Computed values

Calculations on the (110) surface of RbBi2Br7 in P-1 (12.7 Å film) with HISS (remark: doubtful: it includes the strain energy of another functional's geometry) yield a surface energy σ of 0.14 J m⁻².